Calculated properties

MgTi₂Rh₃ [P4/mmm, #123] by r2SCAN => elastic constant (C11) 236 GPa, elastic constant (C12) 151 GPa, elastic constant (C13) 108 GPa, elastic constant (C33) 238 GPa, elastic constant (C44) 69.3 GPa, elastic constant (C66) 82.9 GPa
Mg6SeS5 [C2/m] by r2SCAN => elastic constant (C46) -3.2 GPa
Ca₄Nb₂O₉ [P2₁/c, #14] by r2SCAN => elastic constant (C11) 230 GPa, elastic constant (C12) 85.1 GPa, elastic constant (C13) 74.8 GPa, elastic constant (C22) 228 GPa, elastic constant (C23) 84.2 GPa, elastic constant (C33) 229 GPa
BaGaPO [P3m1] by r2SCAN => elastic constant (C11) 120 GPa, elastic constant (C12) 43.6 GPa, elastic constant (C13) 44.0 GPa, elastic constant (C33) 97.9 GPa, elastic constant (C44) 33.5 GPa, elastic constant (C14) -16.0 GPa
Sc5SiSe5 [C2/m] by r2SCAN => elastic constant (C11) 139 GPa, elastic constant (C12) 28.3 GPa, elastic constant (C13) 40.4 GPa, elastic constant (C22) 181 GPa, elastic constant (C23) 28.4 GPa, elastic constant (C33) 145 GPa
Ba₂PtIn [Cm, #8] by r2SCAN+rVV10 => elastic constant (C44) 1.4 GPa, elastic constant (C55) 5.2 GPa, elastic constant (C66) 12.2 GPa, elastic constant (C15) -1.1 GPa, elastic constant (C25) 1.3 GPa, elastic constant (C35) 0.0 GPa
Co₂FeGa [P4/mmm, #123] by r2SCAN => elastic constant (C11) 276 GPa, elastic constant (C12) 147 GPa, elastic constant (C13) 131 GPa, elastic constant (C33) 294 GPa, elastic constant (C44) 128 GPa, elastic constant (C66) 146 GPa
Ta₂Nb₃W₂ [C2/m, #12] by r2SCAN => elastic constant (C11) 282 GPa, elastic constant (C12) 199 GPa, elastic constant (C13) 165 GPa, elastic constant (C22) 286 GPa, elastic constant (C23) 176 GPa, elastic constant (C33) 298 GPa
La₅YS₆ [C2/m, #12] by r2SCAN => elastic constant (C44) 67.8 GPa, elastic constant (C55) 66.9 GPa, elastic constant (C66) 45.9 GPa, elastic constant (C15) -30.6 GPa, elastic constant (C25) 30.9 GPa, elastic constant (C35) 0.2 GPa
Ba₂Au₅Zn₅ [Amm2, #38] by r2SCAN => elastic constant (C44) 19.1 GPa, elastic constant (C55) 26.7 GPa, elastic constant (C66) 25.0 GPa
Bi₃SbS₆ [P2₁/m, #11] by r2SCAN+rVV10 => elastic constant (C46) 3.3 GPa
Ni₅Ge₂ [P6₃cm, #185] by r2SCAN => elastic constant (C11) 276 GPa, elastic constant (C12) 189 GPa, elastic constant (C13) 136 GPa, elastic constant (C33) 296 GPa, elastic constant (C44) 41.2 GPa
Nd₃MnAlS₇ [P6₃, #173] by r2SCAN => elastic constant (C11) 112 GPa, elastic constant (C12) 36.1 GPa, elastic constant (C13) 49.2 GPa, elastic constant (C33) 72.2 GPa, elastic constant (C44) 40.0 GPa
Y4Ni2Zn3 [P2/m] by r2SCAN => elastic constant (C46) -6.9 GPa
SrEr₂O₄ [Pnma, #62] by r2SCAN => elastic constant (C44) 78.3 GPa, elastic constant (C55) 67.3 GPa, elastic constant (C66) 65.5 GPa
Nb2IrZn [Pmmm] by r2SCAN => elastic constant (C44) 133 GPa, elastic constant (C55) 30.5 GPa, elastic constant (C66) 149 GPa
Y₂Fe₂C₃ [C2/m, #12] by r2SCAN => elastic constant (C44) 47.0 GPa, elastic constant (C55) 88.3 GPa, elastic constant (C66) 89.6 GPa, elastic constant (C15) -27.6 GPa, elastic constant (C25) 14.5 GPa, elastic constant (C35) 38.4 GPa
Sc₄Pt₂Cu₃ [P3̄m1, #164] by r2SCAN => elastic constant (C11) 177 GPa, elastic constant (C12) 97.5 GPa, elastic constant (C13) 72.5 GPa, elastic constant (C33) 130 GPa, elastic constant (C44) 16.7 GPa, elastic constant (C14) -6.3 GPa
Rb₅PuO₆ [C2/m, #12] by r2SCAN => elastic constant (C11) 71.4 GPa, elastic constant (C12) 29.1 GPa, elastic constant (C13) 21.9 GPa, elastic constant (C22) 63.5 GPa, elastic constant (C23) 9.0 GPa, elastic constant (C33) 73.4 GPa
CuAl [Cm, #8] by r2SCAN => elastic constant (C46) 8.7 GPa
C15 HoPt₂ by r2SCAN => elastic constant (C11) 265 GPa, elastic constant (C12) 143 GPa, elastic constant (C44) 99.8 GPa
BaLaN₄ [C2, #5] by r2SCAN => elastic constant (C44) 60.6 GPa, elastic constant (C55) 47.2 GPa, elastic constant (C66) 46.0 GPa, elastic constant (C15) -26.4 GPa, elastic constant (C25) 26.9 GPa, elastic constant (C35) -3.6 GPa
Y₅SnTe₄ [I4/m, #87] by r2SCAN+rVV10 => elastic constant (C11) 140 GPa, elastic constant (C12) 36.2 GPa, elastic constant (C13) 16.7 GPa, elastic constant (C33) 167 GPa, elastic constant (C44) 20.0 GPa, elastic constant (C66) 37.0 GPa
Ca₂YZn [P4mm, #99] by r2SCAN => elastic constant (C11) 62.9 GPa, elastic constant (C12) 11.7 GPa, elastic constant (C13) 17.8 GPa, elastic constant (C33) 46.7 GPa, elastic constant (C44) 20.4 GPa, elastic constant (C66) 21.8 GPa